DFT-r2SCAN predicts that the 193Ir Mössbauer spectrum of Ca2IrPtN in P4/mmm has an Ir isomer shift relative to Ir metal of 1.62 mm/s. r2SCAN+rVV10 predicts that La₃CSb in P6₃/mmc has a mean interband ε″ (800–2500 nm) of 22.